DFT results

| formula | case | functional | remark | result |
|---|---|---|---|---|
| amorphous In-Ga-Zn oxide (In:Ga:Zn = 2:1:1) | O atom (bonded to 1 In, 2 Ga and 1 Zn at 1.85 to 2.24 Å), defect-free, quenched sample 2 | HSE06 on r2SCAN geometries | such values missed their lab check; a learned potential made the glass | C_Q(¹⁷O) 2.89 MHz |
| amorphous InGaZnO4 | O atom (bonded to 2 In and 2 Zn; 3.49 Å from the defect) at interstitial H (charge -1; as a hydroxyl; nearest metals Zn at 2.4 Å, Ga at 2.6 Å, In at 2.6 Å, In at 2.9 Å and Zn at 3.2 Å) | HSE06 on r2SCAN geometries | such values missed their lab check; a learned potential made the glass; it may ionize in a larger cell; metals trap two of the electrons, and in HSE06 such forms are almost never as stable as charge +1; includes a lasting rearrangement of the glass | C_Q(¹⁷O) 0.87 MHz |
| amorphous In-Ga-Zn-O (In:Ga:Zn = 3:1:2) | O atom (bonded to 4 In at 2.09 to 2.19 Å), quenched sample no. 4, free of defects | LAK on r2SCAN geometries | such values missed their lab check; a learned potential made the glass | C_Q(¹⁷O) 2.18 MHz |
| amorphous In-Ga-Zn-O (In:Ga:Zn = 1:1:2) | O atom (bonded to 2 Ga and 1 Zn; 3.84 Å from the defect) at interstitial H (charge -1; as H on metal; nearest metals Zn at 1.7 Å, Zn at 1.9 Å, In at 2.2 Å, Zn at 2.7 Å and Ga at 3.5 Å) | LAK on r2SCAN geometries | such values missed their lab check; a learned potential made the glass; usually not the lowest form at this charge | C_Q(¹⁷O) 5.49 MHz |
| amorphous Ga2O3 | O atom (bonded to 4 Ga; 3.50 Å from the defect) at an O vacancy (charge +2; the missing O was bonded to 3 Ga; nearest metals Ga at 2.1 Å, Ga at 2.4 Å, Ga at 3.0 Å, Ga at 3.2 Å and Ga at 3.5 Å) | r²SCAN | such values missed their lab check; a learned potential made the glass; the structure isn't a minimum in HSE06; includes a lasting rearrangement of the glass | C_Q(¹⁷O) 2.78 MHz; quadrupole asymmetry parameter η 0.51 |
| amorphous GaZnO_x (Ga/Zn = 5/1) | O atom (bonded to 4 Ga at 1.90 to 2.17 Å), quenched sample no. 1, free of defects | r²SCAN | such values missed their lab check; a learned potential made the glass | C_Q(¹⁷O) 2.70 MHz; quadrupole asymmetry parameter η 0.72 |
| amorphous In-Ga-Zn-O (In:Ga:Zn = 5:1:6) | O atom (bonded to 1 In and 3 Zn; 3.38 Å from the defect) at an O vacancy (charge +2; the missing O was bonded to 1 In, 1 Ga and 2 Zn; nearest metals Zn at 2.0 Å, Ga at 2.1 Å, In at 2.3 Å, Zn at 2.8 Å and Zn at 3.0 Å) | HSE06 on r2SCAN geometries | such values missed their lab check; a learned potential made the glass | C_Q(¹⁷O) 2.81 MHz |
| amorphous In-Ga-Zn oxide (In:Ga:Zn = 1:2:1) | O atom (bonded to 1 In and 2 Ga; 3.61 Å from the defect) at interstitial H (charge +1; as a hydroxyl; nearest metals Ga at 2.4 Å, Zn at 2.7 Å, In at 2.7 Å, Ga at 2.8 Å and In at 3.0 Å) | HSE06 on r2SCAN geometries | such values missed their lab check; a learned potential made the glass | C_Q(¹⁷O) 6.12 MHz |
| amorphous In-Ga-Zn-O (In:Ga:Zn = 2:1:2) | O atom (bonded to 1 In, 1 Ga and 1 Zn at 1.84 to 2.17 Å), quenched sample no. 1, free of defects | LAK on r2SCAN geometries | such values missed their lab check; a learned potential made the glass | C_Q(¹⁷O) 3.36 MHz |
| amorphous In-Ga-Zn-O (In:Ga:Zn = 4:1:1) | O atom (bonded to 4 In; 3.58 Å from the defect) at an O vacancy holding one H (charge -1; as H on metal; the missing O was bonded to 2 In, 1 Ga and 1 Zn; nearest metals Zn at 1.8 Å, In at 1.8 Å, Zn at 2.5 Å, In at 2.7 Å and In at 3.5 Å) | HSE06 on r2SCAN geometries | such values missed their lab check; a learned potential made the glass; it may ionize in a larger cell; metals trap two of the electrons, and in HSE06 such forms are almost never as stable as charge +1 | C_Q(¹⁷O) 2.47 MHz |
| amorphous In-Ga-Zn oxide (In:Ga:Zn = 4:2:3) | O atom (bonded to 1 In and 2 Zn; to 1 In and 3 Zn without the defect; 2.95 Å from the defect) at an O vacancy holding two H (charge +2; as one H on metal and a hydroxyl; the missing O was bonded to 3 In and 1 Zn; nearest metals In at 2.0 Å, Zn at 2.1 Å, In at 2.3 Å, In at 2.7 Å and Ga at 3.1 Å) | HSE06 on r2SCAN geometries | such values missed their lab check; a learned potential made the glass | C_Q(¹⁷O) 4.16 MHz |
| amorphous In-Ga-Zn oxide (In:Ga:Zn = 1:3:2) | O atom (bonded to 2 Ga and 1 Zn; 2.70 Å from the defect) at an O vacancy holding one H (charge -1; as H on metal; the missing O was bonded to 3 Ga; nearest metals Ga at 1.6 Å, Ga at 1.8 Å, Ga at 2.1 Å, Ga at 3.4 Å and Ga at 3.6 Å) | r²SCAN | such values missed their lab check; a learned potential made the glass; metals trap two of the electrons, and in HSE06 such forms are almost never as stable as charge +1 | C_Q(¹⁷O) 5.00 MHz; quadrupole asymmetry parameter η 0.83 |